DFT results

When substitutional S on the O site (4-fold site) in BaO2F (R3m) (1 in 16) is calculated with BEEF-vdW, the density of states within about 0.4 eV of the Fermi energy is 0.666 states/eV per atom. When Ni3Pd2Pt2Fe (P2/m) is calculated with AM05, the magnetization M is 0.80 μB per atom.